First-principles data

* H-terminated Si(110) (one H per top Si atom) with 4.8 HCl per nm² adsorbed, removal of one surface atom as SiHCl2(g), periodic surface cell, 1.25 nm² in area: HSE06//r2SCAN+rVV10 (remark: not checked against measurements; a rebuilt layer, which a real surface needn't reach; an upper bound) energy cost of removal at the easiest site found, with any ligands abstracted from the surface 2.43 eV
* HBr-adsorbed anatase TiO2(101) (7.8 HBr/nm², initially bare), removal of one surface atom as H2O(g), periodic surface cell, 1.16 nm² in area: HSE06//r2SCAN+rVV10 (remark: not checked against measurements; a rebuilt layer, which a real surface needn't reach; an upper bound) energy cost of removal at the easiest site found, with any ligands abstracted from the surface 0.68 eV
* Cl-terminated Si0.5Ge0.5(100)-(2×1) (one Cl per dimer atom) after adsorption of 1.6 O atoms/nm², removal of one surface atom as SiCl(g), periodic surface cell, 1.23 nm² in area: RPBE//r2SCAN+rVV10 (remark: not checked against measurements; a rebuilt layer, which a real surface needn't reach; an upper bound; one random arrangement of the alloy) energy cost of removal at the easiest site found, with any ligands abstracted from the surface 5.70 eV
* H/Rh(111) with 4.0 H atoms nm⁻² adsorbed on the originally clean surface, removal of one surface atom as Rh(g), periodic surface cell, 0.75 nm² in area: RPBE//r2SCAN+rVV10 (remark: not checked against measurements; an upper bound; its electronic state is in doubt; r2SCAN+rVV10's magnetism here may be an artefact) energy cost of removal at the easiest site found, with any ligands abstracted from the surface 6.04 eV
* hydroxylated (0001) surface of α-Al2O3, carrying 15.3 bridging OH per nm², with 2.9 HF per nm² adsorbed, removal of one surface atom as H2O(g), periodic surface cell, 1.37 nm² in area: r2SCAN+rVV10 (remark: not checked against measurements; a rebuilt layer, which a real surface needn't reach; an upper bound) energy cost of removal at the easiest site found, with any ligands abstracted from the surface 0.71 eV
* initially bare Al(100), after adsorbing 12.6 F per nm², removal of one surface atom as AlF3(g), 1.27 nm² cell: r2SCAN+rVV10 (remark: not checked against measurements; a rebuilt layer, which a real surface needn't reach; an upper bound) energy cost of removal at the easiest site found, with any ligands abstracted from the surface 4.17 eV
* clean (10-10) surface of AlN following HF adsorption to a coverage of 4.3 molecules/nm², removal of one surface atom as NH3(g), periodic surface cell, 0.93 nm² in area: RPBE//r2SCAN+rVV10 (remark: not checked against measurements; an upper bound) energy cost of removal at the easiest site found, with any ligands abstracted from the surface 5.34 eV
* Br/Cu(110) with 16.7 Br atoms nm⁻² adsorbed on the originally clean surface, removal of one surface atom as CuBr2(g), periodic surface cell, 0.72 nm² in area: r2SCAN+rVV10 (remark: not checked against measurements; a rebuilt layer, which a real surface needn't reach; an upper bound; r2SCAN+rVV10's magnetism here may be an artefact) energy cost of removal at the easiest site found, with any ligands abstracted from the surface 2.04 eV